Calculated properties

[LAK ΔSCF on r2SCAN geometries] amorphous indium zinc oxide with an atomic In:Zn ratio of 2:1, O atom (neighbours In at 2.12 Å (which has 5 O), In at 2.18 Å (6 O), In at 2.22 Å (5 O), In at 2.23 Å (6 O); 2.38 Å from the defect) at an O vacancy (charge +2; the missing O was bonded to 3 In and 1 Zn; nearest metals Zn at 1.9 Å, In at 2.1 Å, In at 2.4 Å, In at 2.9 Å and In at 3.3 Å) (remark: not checked against measurements; a learned potential made the glass; includes a lasting rearrangement of the glass; without the cell's charged background, about 0.2 eV higher per unit of positive charge): XPS chemical shift ΔE_b of the O 1s level relative to its mean in the defect-free film = 0.37 eV
[r2SCAN ΔSCF on r2SCAN+rVV10 geometries] a-Si3N4 with 4.3 NH2/nm² and 4.3 NH/nm², O atom (in C6MoO6; bonded to C; 5.1 Å above the adsorbate-free surface's top heavy atom) of reacted Mo(CO)6 (turned into C6H2MoNO6 (with NH2 from the slab, on Si)), surface coverage 0.86 nm⁻² (remark: not checked against measurements; one small patch, and a learned potential made the glass; the surface is metastable, as it has a lower form; other products may be lower): core-level O 1s binding-energy shift (relative to O bonded to C in gaseous hexacarbonylmolybdenum) = -3.00 eV, initial-state part of the O 1s shift (relative to O bonded to C in gaseous hexacarbonylmolybdenum) = -2.04 eV, final-state (screening) part of the O 1s shift (relative to O bonded to C in gaseous hexacarbonylmolybdenum) = -0.96 eV